First-principles data

| Formula | Symmetry | Case | Functional | Remark | Result |
|---|---|---|---|---|---|
| ThS2 | #225 | neutral Th_i, calculated in a cell of 48 atoms | revPBE0 | - | calculated electronic gap between occupied and empty levels 1.999 eV |
| Si2GeSn | #160 | neutral Va_Ge (site 1 of 2), calculated in a cell of 32 atoms | LDA | - | calculated electronic gap between occupied and empty levels 0.000 eV |
| Zr2I5Cl | #38 | Te_I (site 2 of 3), doped with 20% tellurium | r²SCAN+D3(BJ) | - | calculated electronic gap between occupied and empty levels 0.000 eV |
| Al6C3N2 | R-3m | Br substituting for C (4-fold site), 1 in 9 | HSE06 | - | calculated electronic gap between occupied and empty levels 0.000 eV |
| Ba3Se2Po | P-3m1 | neutral H interstitial, 24-atom cell | PBEsol | doubtful: the moment doesn't fit the electron count, so bands are partly filled on this k-mesh | calculated electronic gap between occupied and empty levels 0.000 eV; calculated largest eigenvalue gap in the neighborhood of the Fermi level 0.217 eV |
| CaPtP | #26 | neutral Va_P (site 2 of 2), calculated in a cell of 24 atoms | HSE06 | - | calculated electronic gap between occupied and empty levels 0.000 eV |
| RuAsP | #10 | S_P, doped with 25% sulfur | HSE06 | - | calculated electronic gap between occupied and empty levels 0.000 eV |
| Ti4VGa3 | #139 | Cd_Ga (8-fold site), 1 out of 12 | r²SCAN | - | calculated electronic gap between occupied and empty levels 0.000 eV |
| In4P3Sb | #1 | neutral Va_In (site 3 of 4), calculated in a cell of 32 atoms | LDA | - | calculated electronic gap between occupied and empty levels 0.000 eV |
| In4Ga4PSb7 | #6 | neutral Va_Sb (site 3 of 7), calculated in a cell of 32 atoms | MS1 | - | calculated electronic gap between occupied and empty levels 0.000 eV |
| YScN2 | P2/m | P substituting for N (site 2 of 4), 1 in 12 | optB88-vdW | - | calculated electronic gap between occupied and empty levels 0.000 eV |
| AsP | P21/m | - | HSE06+D3(BJ) | - | calculated electronic gap between occupied and empty levels 0.167 eV |